Crystal & System & Method & Remark & Gas-phase electronic part of the Gibbs energy barrier at 25 °C [kJ/mol] & Continuum solvation part of the Gibbs energy barrier at 25 °C [kJ/mol] & Zero-point part of the Gibbs energy barrier at 25 °C [kJ/mol] & Thermal enthalpy part of the Gibbs energy barrier at 25 °C [kJ/mol] & Entropic (-TΔS) part of the Gibbs energy barrier at 25 °C [kJ/mol] \\
\hline
the aqueous cleavage of the Si-O bond of Si(OH)3-OH by OH⁻ & 6 further explicit waters, etchant at 1 mol/L, associative path & ωB97M-V/SMD//B3LYP-D4 & this method missed its lab check & 30.0 & 22.7 & -0.7 & -2.8 & 7.1 \\
Si-Si bond oxidation by H2O2 with F⁻ ions in aqueous solution, SiH(SiH3)(OH)-SiH3 cluster model of silicon & stepwise oxidation mechanism, with 3 additional explicit waters, etchant as a preformed complex at 1 M & ωB97M-V/SMD//B3LYP-D4 & this method missed its lab check & -65.2 & 86.8 & -1.1 & 1.1 & 49.9 \\
Ge-Ge bond oxidation by ClO⁻ in water (Ge cluster model GeH(GeH3)2-GeH3) & etchant conc. 1 M, single-step oxidation, 3 added explicit H₂O & ωB97M-V/SMD//B3LYP-D4 & this method missed its lab check; only the oxidant's O transfer was searched, and its Cl transfer may be much faster; ωB97M-V's barriers for Ge and SiGe are far above those from measured etch rates & -9.8 & 66.1 & 7.1 & -1.1 & 60.8 \\
H2PO4⁻-mediated cleavage of the Si-O bond of SiF3-OH in water & 3 additional explicit H₂O, etchant at 1 mol L⁻¹, associative reaction path & ωB97M-V/SMD//B3LYP-D4 & this method missed its lab check & -47.9 & 95.8 & -1.2 & 1.4 & -4.5 \\
aqueous cleavage of the Si-O bond of Si(OSiH3)2(O⁻)-OSiH3 (a cluster model of SiO2 in an alkali) by HF2⁻ & 3 additional explicit H₂O, etchant at 1 mol L⁻¹, associative reaction path & ωB97M-V/SMD//B3LYP-D4 & this method missed its lab check; continuum solvation is poor at so high a charge & 42.2 & 8.7 & -1.0 & -2.2 & 3.5 \\
aqueous-phase H3PO4 attack cleaving the Ta–N linkage of the TaO(OH)2-NHTaO(OH)2 cluster representing an oxidized tantalum nitride surface & extra explicit waters: 3, etchant: 1 M, path: new group binds to the metal first & ωB97M-V/SMD//B3LYP-D4 & this method missed its lab check; another path, with a much lower barrier, may be taken instead; rough, as its top isn't a saddle; the metal has fewer neighbors than in many solids, so may react far more easily than its film; the metal may hold too few waters; ωB97M-V's barriers on metals are below measured ones; forms with a further bridge, which can be much lower, were left out & 59.5 & -10.9 & -2.3 & 1.9 & -5.3 \\
SiF3-NHSiH3 + HF reaction in water (Si–N bond breaking, silicon nitride cluster model) & 4 additional explicit H₂O, etchant at 1 mol L⁻¹, associative reaction path & ωB97M-V/SMD//B3LYP-D4 & this method missed its lab check; ωB97M-V's Si-N barriers are far below those from measured etch rates & 85.8 & -29.2 & -8.4 & 0.1 & -2.4 \\
the aqueous cleavage of the Mo-O bond of MoO2(OH)-OMoO2OH (a cluster model of MoO3) by HF & 1 further explicit water, etchant at 1 mol/L, a path on which the metal first binds the new group & ωB97M-V/SMD//B3LYP-D4 & this method missed its lab check; a lower path may exist; rough, as its top isn't a saddle; the metal has fewer neighbors than in many solids, so may react far more easily than its film; the metal may hold too few waters; ωB97M-V's barriers on metals are below measured ones; forms with a further bridge, which can be much lower, were left out & 59.3 & -3.5 & -7.6 & -1.3 & 0.7 \\
the aqueous cleavage of the B-O bond of BF2-OSi(OH)3 (a cluster model of borosilicate glass) by two HF & 3 further explicit waters, etchant at 1 mol/L, its parts already together, associative path & ωB97M-V/SMD//B3LYP-D4 & this method missed its lab check; rough, as its top isn't a saddle & 111.3 & -19.2 & -7.2 & 5.3 & -13.4 \\
F⁻-induced Si–Ge bond scission in the SiGe model cluster Si(GeH3)(OH)2-GeH3 in water & 4 additional explicit H₂O, etchant at 1 mol L⁻¹, associative reaction path & ωB97M-V/SMD//B3LYP-D4 & this method missed its lab check; ωB97M-V's barriers for Ge and SiGe are far above those from measured etch rates & -118.8 & 80.2 & 10.5 & -2.3 & 60.3 \\
Si-Si scission by HF(aq) (Si model cluster: Si(SiH3)(OH)2-SiH3) & 2 additional explicit H₂O, etchant at 1 mol L⁻¹, associative reaction path & ωB97M-V/SMD//B3LYP-D4 & this method missed its lab check & 53.4 & -32.2 & 6.4 & -2.9 & 54.0 \\
Si–O bond cleavage by HF in the low-k organosilicate cluster model Si(CH3)(OH)2-OSiH3 in aqueous solution & without additional explicit water molecules, etchant 1 mol L⁻¹, associative route & ωB97M-V/SMD//B3LYP-D4 & this method missed its lab check & 65.8 & -11.7 & 10.5 & -3.8 & 35.8 \\
the aqueous cleavage of the Ga-O bond of GaCl2(H2O)-OGa(OH)2(H2O) (a cluster model of Ga2O3) by F⁻ & 3 further explicit waters, etchant at 1 mol/L, a path on which the metal first binds the new group & ωB97M-V/SMD//B3LYP-D4 & this method missed its lab check; the metal has fewer neighbors than in many solids, so may react far more easily than its film; the metal may hold too few waters; ωB97M-V's barriers on metals are below measured ones; forms with a further bridge, which can be much lower, were left out & 13.5 & 6.8 & 0.9 & -3.1 & 7.2 \\
Si–Ge bond oxidation in Si(GeH3)(SiH3)(OH)-GeH3 (SiGe cluster model) by aqueous H2O2 & with 3 extra water molecules treated explicitly, 1 mol L⁻¹ etchant, oxidation via a multistep mechanism & ωB97M-V/SMD//B3LYP-D4 & this method missed its lab check; ωB97M-V's barriers for Ge and SiGe are far above those from measured etch rates & 7.8 & 34.7 & -4.9 & -3.2 & 60.8 \\
the aqueous cleavage of the Ti-O bond of Ti(OH)3-OTi(OH)3 (a cluster model of TiO2) by HF & 3 further explicit waters, etchant at 1 mol/L, a path on which the metal first binds the new group & ωB97M-V/SMD//B3LYP-D4 & this method missed its lab check; the metal has fewer neighbors than in many solids, so may react far more easily than its film; the metal may hold too few waters; ωB97M-V's barriers on metals are below measured ones; forms with a further bridge, which can be much lower, were left out & 117.1 & -77.5 & 3.9 & -1.2 & 2.2 \\
the aqueous cleavage of the Si-N bond of SiF3-N(SiH3)2 (a cluster model of silicon nitride) by HF2⁻ & 4 further explicit waters, etchant at 1 mol/L, associative path & ωB97M-V/SMD//B3LYP-D4 & this method missed its lab check; ωB97M-V's Si-N barriers are far below those from measured etch rates & 76.1 & -50.1 & -2.1 & -2.7 & 7.6 \\